Compound  Space group  Case  Functional  Remark  Result
monoclinic hafnium(IV) oxide  -  Al-for-Hf substitution neighboring a La-for-Hf substitution, charge -1, spin 1/2, about C1 symmetry, nucleus: La with 8 O at 2.23 to 3.26 Å, part of the defect, 2.47 Å from the atom with the most spin  PBEsol on HSE06 geometries  this charge is never the stable one; the isotropic part lacks core polarization  isotropic ¹³⁹La hyperfine coupling a 83.3 MHz; axial ¹³⁹La hyperfine coupling b (A∥ = a + 2b) 23.4 MHz
α-Al₂O₃(0001) (hydroxylated, bridging OH: 15.3 nm⁻²)  -  band of the bend of OH bonded to two Al and Hf (the higher in wavenumber of 2 such; one mode per cell) at the reacting site after the step O-H* + O-Hf(OH)3* → (O)2Hf(OH)2* + H2O (earlier: HfCl4 binds at O-H and loses Cl as HCl, then H2O replaces the grafted group's Cl with OH, releasing HCl (three times)), 1.4 nm² cell  DFT-PBEsol  not checked against measurements; the product may have lower forms  infrared intensity (per cell, field normal to the surface) 33 km/mol
gaseous SiH2(NCMe)  -  name: (acetonitrile)dihydridosilicon  binary-encounter-Bethe (BEB) theory on G0W0 levels//ωB97X-D3(BJ)  not checked against measurements  total electron-impact ionization cross section at 50 eV 11.6 Å²; total electron-impact ionization cross section at 70 eV 11.8 Å²; total electron-impact ionization cross section at 100 eV 11.0 Å²; total electron-impact ionization cross section at 200 eV 8.38 Å²; total electron-impact ionization cross section at 500 eV 4.77 Å²; total electron-impact ionization cross section at 1000 eV 2.86 Å²
Mg-substituted InAlP₂ (P-4m2, 3.12% of Al atoms replaced, dopant density 3.4×10²⁰ cm⁻³)  -  ordered alloy, periodic array of neutral dopants, at the undoped r2SCAN lattice, no spin-orbit coupling  TASK on r2SCAN geometries  not checked against measurements  band velocity relative to the undoped band's (corrected for the array's band folding, at the Fermi surface) 0.96; spectral weight kept by the unfolded band (at the Fermi surface) 90 %; share of the band on Mg (at the Fermi surface) 0.3 %; share of the band on the replaced atom before doping (at the Fermi surface) 0.2 %
GeSe in non-crystalline form  -  reaction Ge-Se + NH3 → Ge-NH2 + H-Se of one molecule with one Ge-Se bond, at one 2.5 Å bond picked for a low transition state, with the attacked Ge bonded to 2 Se, and the leaving Se to 2 Ge at an angle of 93° to the bond, before the molecule comes  r2SCAN+rVV10  a learned potential made the glass  Bader charge of the attacked Ge 0.72 e; Bader charge of the leaving Se -0.61 e
near-interfacial V_O defect with one H atom added, a-HfO₂ on a-SiO₂  -  5.5 Å into the amorphous SiO2 from interface 1  DFT-r2SCAN  one site in one model; not checked against measurements  binding energy (positive if bound) relative to interstitial H 4.0 Å into the amorphous SiO2 (Fermi level at the VBM of amorphous HfO2) -0.98 eV; binding energy (positive if bound) relative to interstitial H 4.0 Å into the amorphous SiO2 (Fermi level at mid-gap of amorphous HfO2) 0.27 eV
amorphous In-Zn oxide (In:Zn = 2:1)  -  In atom (bonded to 6 O at 2.12 to 2.52 Å), defect-free, quenched sample 8  r2SCAN with semicore states  such values missed their lab check, which had only other elements; a learned potential made the glass; the sign means little, as η is near 1  quadrupole coupling C_Q of ¹¹⁵In 122 MHz
Re diffusion within the Σ5 symmetric tilt grain boundary with (310) boundary plane and [001] tilt axis in fcc Rh  -  -  DFT-PBEsol  the same calculation in r2SCAN missed its lab check; not relaxed in its magnetic state  segregation energy from its most stable site in bulk Rh (negative if bound) -0.19 eV
a free-standing (100) film of 8 cation layers cut from rock salt (Fm-3m) AlN  -  2×2 cell, with 3 H2O taken up on each face per 32 Å² cell  one-shot HSE06 on r2SCAN+rVV10 orbitals and geometries  the same calculation in r2SCAN+rVV10 missed its lab check; it may have no barrier to the lower form; only metastable  surface energy (mean of both faces, relative to the crystal and free H2O at 0 K) -0.96 J/m2; energy change from the bare film (per H2O taken up, negative if favorable) -1.655 eV
hexagonal lanthanum sesquioxide  -  Ge-for-La substitution neighboring a Hf-for-La substitution, charge +2  DFT-r2SCAN  such values missed their lab check  initial-state O 1s binding-energy shift from the perfect crystal (one atom 0.9 Å from the defect's centre) 1.12 eV; initial-state O 1s binding-energy shift from the perfect crystal (one atom 2.2 Å from the defect's centre) 0.96 eV; initial-state O 1s binding-energy shift from the perfect crystal (mean over 2 atoms 2.5 Å from the defect's centre) 0.39 eV; initial-state O 1s binding-energy shift from the perfect crystal (mean over 2 atoms 3.0 Å from the defect's centre, the lower in value of 2 sorts there) 0.47 eV; initial-state O 1s binding-energy shift from the perfect crystal (mean over 2 atoms 3.0 Å from the defect's centre, the higher in value of 2 sorts there) 1.14 eV; initial-state O 1s binding-energy shift from the perfect crystal (one atom 3.8 Å from the defect's centre) 0.68 eV
bare ruthenium (0001) substrate  -  band of the symmetric Ru-O stretch of O bonded to C and three Ru (mixed with the motion of the slab's own bonds; skeletal bend at Ru bonded to O and 9 Ru; one mode per cell) at the reacting site before the step OMe* → H2C=O* + H* (earlier: OMe is adsorbed alone), 1.0 nm² cell  rev-vdW-DF2  such values missed their lab check in r2SCAN+rVV10  harmonic wavenumber 328 cm-1
the gas-phase protolysis MoO2Cl2 + CH3C(O)OH → MoO2(CH3C(O)O)Cl + HCl  -  -  transition-state theory with Eckart tunneling on CCSD(T)//ωB97X-D3(BJ)  the same calculation in ωB97M-V missed its lab check on rates; its basis overbinds saddles with such heavy atoms, so the barrier is probably too low  log10 of the rate constant in cm³ molecule⁻¹ s⁻¹ (100 °C, high-pressure limit) -17.9; log10 of the rate constant in cm³ molecule⁻¹ s⁻¹ (200 °C, high-pressure limit) -17.3; log10 of the rate constant in cm³ molecule⁻¹ s⁻¹ (300 °C, high-pressure limit) -16.8; log10 of the rate constant in cm³ molecule⁻¹ s⁻¹ (400 °C, high-pressure limit) -16.5
one B atom on free-standing pristine monolayer 1H-WS2  -  where it lands  HSE06-D3(BJ) on r2SCAN+rVV10 geometries  bonds of the sheet break open  net spin moment 1 μB; theoretical gap between the filled and empty levels at Γ (in a periodic sheet of 81 atoms) 1.48 eV
AlGaSe₃ quintuple layer of α-In₂Se₃ type (Se-Ga-Se-Al-Se from the top)  -  the polar form is the one with its fourfold metal below, in a form that is polar, but stacked as AbBaC, on its own relaxed lattice  DFT-PBEsol  not checked against measurements  energy relative to the polar form -2.92 meV per 5-atom cell
hydroxylated α-cristobalite SiO₂(101) (single silanols, 4.9 OH/nm²)  -  band of the rock of CH3 bonded to Si (mixed with the antisymmetric Si-C stretch of CH3 bonded to Si; the 2nd highest in wavenumber of 3 such; 2 modes per cell) at the reacting site before the step O-SiMe3* + Si2Cl6 → O-Si(SiCl3)Cl2* + SiMe3Cl (earlier: SiMe3(NMe2) binds at O-H and loses NMe2 as HNMe2; SiCl3 = trichlorosilyl), 1.6 nm² cell  DFT-PBEsol  not checked against measurements; rough, from few k-points  infrared intensity (per cell, summed over both in-plane directions) 82 km/mol
isolated Al adatom at an Mg-alloyed B-type step edge on Al(111) (Mg in alternate edge sites)  -  -  transition-state theory on RPBE with r2SCAN+rVV10's prefactor  the same calculation in r2SCAN+rVV10 missed its lab check on barriers; the added element's arrangement is assumed; the prefactor is assumed, and may be tenfold off; only a scale, as the barrier is under 3 kT  rate per path of descending the step by exchange (25 °C) 1.2e+12 s⁻¹; rate per path of descending the step by exchange (100 °C) 1.4e+12 s⁻¹; rate per path of descending the step by exchange (250 °C) 1.6e+12 s⁻¹; rate per path of descending the step by exchange (400 °C) 1.7e+12 s⁻¹
rhenium  #194  in tension along [0001], other stresses relaxed  DFT-PBEsol  in r2SCAN the structure is unstable, or nearly so, even before it's strained  true tensile stress (at 1% tensile strain) 5.90 GPa; true tensile stress (at 2.5% tensile strain) 14.5 GPa; true tensile stress (at 5% tensile strain) 27.4 GPa; true tensile stress (at 7.5% tensile strain) 37.9 GPa; true tensile stress (at 10% tensile strain) 46.2 GPa; true tensile stress (at 12.5% tensile strain) 51.1 GPa
gas-phase reaction between HfI₄ and SiHCl yielding the insertion product Hf(SiHClI)I₃  -  -  ωB97X-D3(BJ)  the bond is only partly broken in the product  Hf-I distance (broken bond, in the product) 2.84 Å; Hf-I Mayer bond order (broken bond, in the product) 0.66; Hf-Si distance (new bond in the product) 2.67 Å; Hf-Si Mayer bond order (new bond in the product) 0.70; Si-I distance (new bond in the product) 2.57 Å; Si-I Mayer bond order (new bond in the product) 0.80
H diffusion along the Ir(111)/Al-terminated α-Al₂O₃(0001) coincidence interface  -  matched at 3:1 surface cells, rotated by 30°, Al2O3 strained by -1.1% and -1.1%  DFT-r2SCAN  this method missed its lab check; an idealized interface; the cell's two interfaces act on each other across the thin layer  activation energy including any defect formation (along [-101]) 0.22 eV; activation energy including any defect formation (along [1-21]) 0.22 eV
4H-SiC  P63mc  Al on Si's site next to Al on Si's site, 4H polytype, charge -1, spin 1/2, on the hexagonal site of Si and the hexagonal site of Si, about Cs symmetry, nucleus: Si with 4 C at 1.85 to 1.90 Å, 3.57 Å from the atom with the most spin, mean of 4 alike  DD-PBE0 on HSE06 geometries  -  net spin on the atom (in its Voronoi cell) -0.001 electrons
amorphous oxide with a metal composition of In:Ga:Zn = 1:4:1  -  O atom (bonded to 1 In and 3 Ga; 3.32 Å from the defect) at interstitial H (charge +1; as a hydroxyl; nearest metals Zn at 2.5 Å, Ga at 2.5 Å, Ga at 2.6 Å, Zn at 2.6 Å and Ga at 2.7 Å)  LAK on r2SCAN geometries  such values missed their lab check; a learned potential made the glass  quadrupole coupling C_Q of ¹⁷O 3.83 MHz
two-dimensional SnTe monolayer with the SnS-type lattice  -  at +1% biaxial strain, in a form that is relaxed from a start with the two planes slid opposite ways, and the metals close together between the chalcogens, on the polar form's lattice  r2SCAN+rVV10  not checked against measurements  energy relative to the polar form 159.37 meV per 4-atom cell
reaction H₃PO₄ + Ga(NH₂)₂(NH₃)(NHGa(NH₂)₂(NH₃)) → P(O)(OH)₂(OGa(NH₂)₂(NH₃)) + Ga(NH₂)₃(NH₃) in water  -  undissociated molecules at 1 mol/L in pure water, no explicit solvent  ωB97M-V/SMD//B3LYP-D4  checked against only a few measurements  Gibbs energy of reaction at 25 °C -130.7 kJ/mol; electronic energy of reaction -138.9 kJ/mol
a 4-atom Sn cluster on Ag(111)  -  lowest form found, unreacted with the surface  RPBE  the same calculation in r2SCAN+rVV10 missed its lab check  binding energy per atom against isolated adatoms (positive if bound) 0.58 eV; energy to detach one atom as an isolated adatom 0.73 eV; binding energy per atom against free atoms (positive if bound) 2.83 eV; energy to split into adsorbed clusters of 2 and 2 atoms 0.92 eV